Simulation summary

* product-side complex along the gas-phase abstraction path from InCl₃ + GeH₃ to InCl₂ + GeH₃Cl, total electron spin 1/2: PW6B95-D3(BJ)//ωB97X-D3(BJ) (remark: not checked against measurements) H_rel (298 K, separated reactants as zero) -93.3 kJ mol⁻¹
* association complex formed by Pt(CH₂CHCH₂)₂ and AlH₃ in the gas phase before they exchange ligands to yield PtH(CH₂CHCH₂) and AlH₂(CH₂CHCH₂), multiplicity: singlet: PBE0-D3(BJ)//ωB97X-D3(BJ) (remark: not checked against measurements) H_rel (298 K, separated reactants as zero) -73.8 kJ mol⁻¹
* intermediate of the gas-phase ligand exchange Ni(Me-amd)2 + BH3 → NiH(Me-amd) + BH2N(C(CH3)(NCH3))(CH3), singlet, with both the old and the new bonds; Me-amd: N,N'-dimethylacetamidinate: ωB97M-V//ωB97X-D3(BJ) (remark: not checked against measurements; spin-contaminated) H_rel (298 K, separated reactants as zero) -218.5 kJ mol⁻¹
* intermediate of the gas-phase ligand exchange MnCp2 + AlH3 → MnHCp + AlH2Cp, sextet, with both the old and the new bonds: PW6B95-D3(BJ)//ωB97X-D3(BJ) (remark: not checked against measurements; a ground state's spin is unsure) H_rel (298 K, separated reactants as zero) -95.5 kJ mol⁻¹
* association complex formed by MoO₂Br₂ and Ga(CH₃)₃ in the gas phase before they exchange ligands to yield MoO₂(CH₃)Br and Ga(CH₃)₂Br, multiplicity: singlet: PBE0-D3(BJ)//ωB97X-D3(BJ) (remark: not checked against measurements) H_rel (298 K, separated reactants as zero) -26.1 kJ mol⁻¹
* product complex of the gas-phase ligand exchange Co(acac)2 + Si2H6 → CoH(acac) + CH3C(O)CHC(CH3)OSiH2SiH3, quartet; acac: acetylacetonate: r²SCAN-D4//ωB97X-D3(BJ) (remark: not checked against measurements) H_rel (298 K, separated reactants as zero) 75.7 kJ mol⁻¹
* an intermediate of the gas-phase oxidative addition Rh(EtCp)(CO) + CH4 → RhH(EtCp)(CH3)(CO), singlet, with both the old and the new bonds: PW6B95-D3(BJ)//ωB97X-D3(BJ) (remark: not checked against measurements) H_rel (298 K, separated reactants as zero) -41.3 kJ mol⁻¹
* product-side complex along the gas-phase abstraction path from TaCl₅ + GeH₃ to TaCl₄ + GeH₃Cl, total electron spin 1/2: r²SCAN-D4//ωB97X-D3(BJ) (remark: not checked against measurements; strong spin-orbit coupling is left out) H_rel (298 K, separated reactants as zero) -58.0 kJ mol⁻¹
* reactant complex of the gas-phase ligand exchange Zr(N(CH3)2)4 + SiH2Cl2 → Zr(N(CH3)2)3Cl + SiH2ClN(CH3)2, multiplicity: singlet: ωB97M-V//ωB97X-D3(BJ) (remark: not checked against measurements) H_rel (298 K, separated reactants as zero) -49.0 kJ mol⁻¹
* product adduct in the gas-phase ligand-exchange reaction of ScBr₃ with TiCl₄ to give ScBr₂Cl and TiBrCl₃, multiplicity: singlet: ωB97M-V//ωB97X-D3(BJ) (remark: not checked against measurements) H_rel (298 K, separated reactants as zero) -75.2 kJ mol⁻¹
* the reactant complex of the gas-phase addition W((CH3)3CN)2(N(CH3)2)2 + N2H4 → W((CH3)3CNH)((CH3)3CN)(N(CH3)2)2(NH2NH), singlet: PBE0-D3(BJ)//ωB97X-D3(BJ) (remark: not checked against measurements) H_rel (298 K, separated reactants as zero) -23.6 kJ mol⁻¹
* reactant complex of the gas-phase abstraction Cu(P(CH3)3)(acac) + CH3 → Cu(CH3C(O)CHC(CH2)O)(P(CH3)3) + CH4, doublet; acac: acetylacetonate: r²SCAN-D4//ωB97X-D3(BJ) (remark: not checked against measurements) H_rel (298 K, separated reactants as zero) -65.7 kJ mol⁻¹
* intermediate in the gas-phase ligand-exchange reaction NiCl₂ + AlI₃ → NiClI + AlClI₂, triplet electronic state, with both the bonds the reaction breaks and those it forms: r²SCAN-D4//ωB97X-D3(BJ) (ωB97X-V for some structures) (remark: not checked against measurements) H_rel (298 K, separated reactants as zero) -171.4 kJ mol⁻¹
* pre-reactive complex for the silylation reaction RuF₅ + Si₂Cl₆ → Ru(SiCl₃)F₄ + SiCl₃F in the gas phase, quartet state: r²SCAN-D4//ωB97X-D3(BJ) (remark: not checked against measurements) H_rel (298 K, separated reactants as zero) -79.7 kJ mol⁻¹
* intermediate complex in the gas-phase insertion reaction of SiHCl₃ with GeH₂ forming GeH₃SiCl₃, off-path singlet with both the original and the newly formed bonds: PW6B95-D3(BJ)//ωB97X-D3(BJ) (remark: not checked against measurements) H_rel (298 K, separated reactants as zero) -54.5 kJ mol⁻¹
* the reactant complex of the gas-phase protolysis ZnCl2 + (CH3)3CNH2 → Zn((CH3)3CNH)Cl + HCl, singlet: PBE0-D3(BJ)//ωB97X-D3(BJ) (remark: not checked against measurements) H_rel (298 K, separated reactants as zero) -112.2 kJ mol⁻¹
* product adduct in the gas-phase ligand-exchange reaction of TaH₂(CH₃O)₃ with SiH₄ to give TaH₃(CH₃O)₂ and SiH₃OCH₃, multiplicity: singlet: ωB97M-V//ωB97X-D3(BJ) (remark: not checked against measurements) H_rel (298 K, separated reactants as zero) 8.4 kJ mol⁻¹
* reactant complex of the gas-phase reaction HfCl4 + Si(OH)3(Si(OH)3) → Hf(Si(OH)3)Cl3 + SiCl(OH)3, singlet; second reactant: a molecular model of an oxygen vacancy, which is an Si-Si bond; surface modeled: silica: PBE0-D3(BJ)//ωB97X-D3(BJ) (remark: not checked against measurements) H_rel (298 K, separated reactants as zero) -125.5 kJ mol⁻¹
* product complex of the gas-phase protolysis Ir(cod)Cp + N2H4 → Ir(NH2NH)(cod) + CpH, singlet; cod: 1,5-cyclooctadiene: PW6B95-D3(BJ)//ωB97X-D3(BJ) (remark: not checked against measurements) H_rel (298 K, separated reactants as zero) 87.8 kJ mol⁻¹
* association complex formed by Nb(CH₃)₃Cl₂ and Zn(C₂H₅)₂ in the gas phase before they exchange ligands to yield Nb(C₂H₅)(CH₃)₃Cl and Zn(C₂H₅)Cl, multiplicity: singlet: r²SCAN-D4//ωB97X-D3(BJ) (remark: not checked against measurements) H_rel (298 K, separated reactants as zero) -20.1 kJ mol⁻¹
* reactant complex (RC) of the protolysis Ti(NH₂)₃Cl(g) + NH₃(g) → Ti(NH₂)₄(g) + HCl(g), multiplicity: singlet: PBE0-D3(BJ)//ωB97X-D3(BJ) (remark: not checked against measurements) H_rel (298 K, separated reactants as zero) -36.5 kJ mol⁻¹
* the product complex of the gas-phase protolysis RuF5 + HI → RuF4I + HF, quartet: PBE0-D3(BJ)//ωB97X-D3(BJ) (remark: not checked against measurements) H_rel (298 K, separated reactants as zero) -139.4 kJ mol⁻¹
* reactant complex of the gas-phase protolysis Ru(Me-amd)2(CO)2 + CH3OH → Ru(Me-amd)(CH3O)(CO)2 + HMe-amd, singlet; HMe-amd: N,N'-dimethylacetamidine, Me-amd: N,N'-dimethylacetamidinate: PW6B95-D3(BJ)//ωB97X-D3(BJ) (remark: not checked against measurements) H_rel (298 K, separated reactants as zero) -23.9 kJ mol⁻¹
* the reactant complex of the gas-phase ligand exchange SiH2(CH3)2 + AlH3 → SiH3CH3 + AlH2(CH3), singlet: PW6B95-D3(BJ)//ωB97X-D3(BJ) (remark: not checked against measurements) H_rel (298 K, separated reactants as zero) -39.5 kJ mol⁻¹